Computed values

r2SCAN+rVV10 predicts that ZnY4Te3 in No. 63 (wavelength: 633, thickness: 10) has a colour coordinate b* of 11, a chroma C* of 13, a solar absorptance of a flat surface of 56 %, a daylight transmittance at a film thickness of 10 nm of 55 %, a hyperbolic window width ΔE of 0.00 eV and a polarization-dependent reflectance difference (633 nm) of 5 points. PBEsol gives YGe2 in No. 65 (wavelength: 633, thickness: 10) a colour coordinate b* of 4, a chroma C* of 4, a solar absorptance of a flat surface of 36 %, a daylight transmittance at a film thickness of 10 nm of 21 %, a hyperbolic window width ΔE of 0.00 eV and a polarization-dependent reflectance difference (633 nm) of 8 points. PBEsol predicts that InVNbC in No. 164 (wavelength: 633, thickness: 10) has a colour coordinate b* of -2, a chroma C* of 3, a solar absorptance of a flat surface of 46 %, a daylight transmittance at a film thickness of 10 nm of 20 %, a hyperbolic window width ΔE of 0.00 eV and a polarization-dependent reflectance difference (633 nm) of 2 points. PBEsol predicts that V2Ti2AlN3 in No. 194 (wavelength: 633, thickness: 10) has a colour coordinate b* of 2, a chroma C* of 6, a solar absorptance of a flat surface of 41 %, a daylight transmittance at a film thickness of 10 nm of 13 %, a hyperbolic window width ΔE of 0.00 eV and a polarization-dependent reflectance difference (633 nm) of 8 points. PBEsol predicts that Al2Hf5C3 in No. 166 (wavelength: 633, thickness: 10) has a colour coordinate b* of -4, a chroma C* of 4, a solar absorptance of a flat surface of 49 %, a daylight transmittance at a film thickness of 10 nm of 32 %, a hyperbolic window width ΔE of 0.00 eV and a polarization-dependent reflectance difference (633 nm) of 11 points. r²SCAN gives Ni6TaHf in No. 187 (wavelength: 1240, thickness: 10) a colour coordinate b* of -4, a chroma C* of 4, a solar absorptance of a flat surface of 41 %, a daylight transmittance at a film thickness of 10 nm of 12 %, a hyperbolic window width ΔE of 0.11 eV and a polarization-dependent reflectance difference (1240 nm) of 9 points. PBEsol predicts that GaHf3O in No. 63 (wavelength: 555, thickness: 200) has a colour coordinate b* of 0.0, a chroma C* of 3, a solar absorptance of a flat surface of 45 %, a daylight transmittance at a film thickness of 200 nm of 0.00 %, a hyperbolic window width ΔE of 0.00 eV and a polarization-dependent reflectance difference (555 nm) of 6 points. PBEsol gives Co2NdGe2 in No. 139 (wavelength: 633, thickness: 10) a colour coordinate b* of -1, a chroma C* of 6, a solar absorptance of a flat surface of 47 %, a daylight transmittance at a film thickness of 10 nm of 37 %, a hyperbolic window width ΔE of 0.00 eV and a polarization-dependent reflectance difference (633 nm) of 17 points. PBEsol gives Sc3AsTe2 in C2/m (wavelength: 555, thickness: 200) a colour coordinate b* of -3, a chroma C* of 4, a solar absorptance of a flat surface of 59 %, a daylight transmittance at a film thickness of 200 nm of 0.00 %, a hyperbolic window width ΔE of 0.18 eV and a polarization-dependent reflectance difference (555 nm) of 3 points. PBEsol predicts that Sc3SbSe2 in No. 15 (wavelength: 633, thickness: 10) has a colour coordinate b* of 2, a chroma C* of 2, a solar absorptance of a flat surface of 53 %, a daylight transmittance at a film thickness of 10 nm of 39 %, a hyperbolic window width ΔE of 0.00 eV and a polarization-dependent reflectance difference (633 nm) of 1 points. r²SCAN predicts that Pd4Lu3 in No. 148 (wavelength: 633, thickness: 10) has a colour coordinate b* of 5, a chroma C* of 9, a solar absorptance of a flat surface of 39 %, a daylight transmittance at a film thickness of 10 nm of 41 %, a hyperbolic window width ΔE of 0.00 eV and a polarization-dependent reflectance difference (633 nm) of 7 points. PBEsol predicts that La4GeTe3 in No. 65 (wavelength: 633, thickness: 10) has a colour coordinate b* of 2, a chroma C* of 2, a solar absorptance of a flat surface of 63 %, a daylight transmittance at a film thickness of 10 nm of 49 %, a hyperbolic window width ΔE of 0.00 eV and a polarization-dependent reflectance difference (633 nm) of 4 points. r2SCAN+rVV10 predicts that NiSr2 in No. 62 (wavelength: 633, thickness: 10) has a colour coordinate b* of 1, a chroma C* of 1, a solar absorptance of a flat surface of 45 %, a daylight transmittance at a film thickness of 10 nm of 44 %, a hyperbolic window width ΔE of 0.00 eV and a polarization-dependent reflectance difference (633 nm) of 8 points. r²SCAN gives SnPtSr in No. 62 (wavelength: 827, thickness: 10) a colour coordinate b* of 1, a chroma C* of 9, a solar absorptance of a flat surface of 45 %, a daylight transmittance at a film thickness of 10 nm of 42 %, a hyperbolic window width ΔE of 0.00 eV and a polarization-dependent reflectance difference (827 nm) of 15 points. PBEsol gives ZnSc4 in No. 12 (wavelength: 633, thickness: 10) a colour coordinate b* of 2, a chroma C* of 2, a solar absorptance of a flat surface of 42 %, a daylight transmittance at a film thickness of 10 nm of 26 %, a hyperbolic window width ΔE of 0.00 eV and a polarization-dependent reflectance difference (633 nm) of 6 points. r²SCAN gives Ga3Mg3Li in No. 63 (wavelength: 633, thickness: 10) a colour coordinate b* of -6, a chroma C* of 6, a solar absorptance of a flat surface of 29 %, a daylight transmittance at a film thickness of 10 nm of 18 %, a hyperbolic window width ΔE of 0.00 eV and a polarization-dependent reflectance difference (633 nm) of 29 points. PBEsol gives ordered Ta0.5Nb0.5C in No. 166 (wavelength: 555, thickness: 200) a colour coordinate b* of 16, a chroma C* of 16, a solar absorptance of a flat surface of 36 %, a daylight transmittance at a film thickness of 200 nm of 0.00 %, a hyperbolic window width ΔE of 0.00 eV and a polarization-dependent reflectance difference (555 nm) of 3 points. PBEsol predicts that HfNbN in P4/nmm (wavelength: 555, thickness: 200) has a colour coordinate b* of 18, a chroma C* of 18, a solar absorptance of a flat surface of 38 %, a daylight transmittance at a film thickness of 200 nm of 0.00 %, a hyperbolic window width ΔE of 0.00 eV and a polarization-dependent reflectance difference (555 nm) of 1 points. r²SCAN predicts that PrSbTe in No. 129 (wavelength: 633, thickness: 10) has a colour coordinate b* of -12, a chroma C* of 14, a solar absorptance of a flat surface of 52 %, a daylight transmittance at a film thickness of 10 nm of 54 %, a hyperbolic window width ΔE of 0.36 eV and a polarization-dependent reflectance difference (633 nm) of 0 points. PBEsol gives Pr5Si4 in No. 92 (wavelength: 633, thickness: 10) a colour coordinate b* of 1, a chroma C* of 1, a solar absorptance of a flat surface of 50 %, a daylight transmittance at a film thickness of 10 nm of 29 %, a hyperbolic window width ΔE of 0.00 eV and a polarization-dependent reflectance difference (633 nm) of 1 points. PBEsol predicts that Ti2Si in No. 140 (wavelength: 633, thickness: 10) has a colour coordinate b* of -1, a chroma C* of 3, a solar absorptance of a flat surface of 43 %, a daylight transmittance at a film thickness of 10 nm of 23 %, a hyperbolic window width ΔE of 0.00 eV and a polarization-dependent reflectance difference (633 nm) of 2 points. PBEsol gives In3Te2Se2 in No. 12 (wavelength: 633, thickness: 10) a colour coordinate b* of -10, a chroma C* of 10, a solar absorptance of a flat surface of 57 %, a daylight transmittance at a film thickness of 10 nm of 33 %, a hyperbolic window width ΔE of 0.08 eV and a polarization-dependent reflectance difference (633 nm) of 5 points. r²SCAN gives Zn6Nd2Ge3 in No. 189 (wavelength: 918, thickness: 10) a colour coordinate b* of 0.0, a chroma C* of 2, a solar absorptance of a flat surface of 43 %, a daylight transmittance at a film thickness of 10 nm of 10 %, a hyperbolic window width ΔE of 0.00 eV and a polarization-dependent reflectance difference (918 nm) of 1 points. r²SCAN gives Zn2Mn6CN in No. 123 (wavelength: 633, thickness: 10) a colour coordinate b* of 3, a chroma C* of 3, a solar absorptance of a flat surface of 51 %, a daylight transmittance at a film thickness of 10 nm of 26 %, a hyperbolic window width ΔE of 0.00 eV and a polarization-dependent reflectance difference (633 nm) of 0 points.